[r²SCAN+U] Li7UO6 [#146]: magnetic moment = 0.07 Bohr magnetons per atom